PBEsol+SOC predicts that tetragonal ZnCoMn2 [P4mm] has a density of states within about 0.2 eV of the Fermi level of 1.085 states/eV per atom, a largest spin moment on one atom of 3.285 μB and a largest orbital moment on one atom, in size of 0.040 μB.

r2SCAN gives cubic V3P [Pm-3n] a formation energy of -0.72 eV per atom.

MACE-MPA-0 (machine-learned potential) predicts that monoclinic ScGaK2O4 [P2/m] has a volume of 13.4 Å³ per atom.

optPBE-vdW gives tetragonal Cu2YLa [P4/mmm] a volume of 22.9 Å³ per atom.

r2SCAN predicts that trigonal Y3SbTe2 [P-3m1] (in the In3SbTe2 lattice) has a resistivity times mean free path, ρλ (along c) of 16.64 10⁻¹⁶ Ω m².

MACE-MPA-0 (machine-learned potential) gives trigonal Nb6C2N [P312] a shear modulus (Hill average) of 77.64 GPa, a Young's modulus (Hill average) of 211.0 GPa, a highest zone-centre vibration of the computed cell of 558.1 cm⁻¹, an energy of mixing from Nb2N and Nb2C in the P-31m structure of 22.18 meV/atom, a Poisson's ratio (Hill average) of 0.359 and a longitudinal speed of sound in a polycrystal of 6.715 km/s.

PBEsol+DMFT predicts that WRu3Ga2 [P4/mmm] has a largest lasting moment of a d shell in the paramagnet of 0.077 μB, a largest instantaneous moment of a d shell of 1.497 μB and a mass enhancement of the quasiparticles of 1.100.

HISS+SOC predicts that orthorhombic TaHf3C2N2 [Cmmm] (in the Hf3ZrC2N2 lattice) has a density of states within about 0.2 eV of the Fermi level of 0.225 states/eV per atom.

HSE03 predicts that tetragonal AlCuIr2 [P4mm] (in the Ag2CuAl lattice) has a calculated band gap of 0.00 eV.

N12 gives orthorhombic CdCu2SiS2Te2 [Fmm2] a volume of 22.9 Å³ per atom.

r2SCAN+D3(BJ) predicts that 1T-tantalum(IV) sulfide has a density of states within about 0.2 eV of the Fermi level of 0.505 states/eV per atom and a mean Fermi velocity of 5.318 10⁵ m/s.

PET-MAD-S 1.6 (machine-learned potential) gives ScCuPb [F-43m] a volume of 20.8 Å³ per atom.